Computed values

HSE06 gives CaCdGe2N4 in Pc a calculated band-gap energy of 2.73 eV.